NiZn3 [#194] by r2SCAN meta-GGA => ε2 at 3 eV excluding the intraband (Drude) term 25, ε2 at 5 eV excluding the intraband (Drude) term 9.8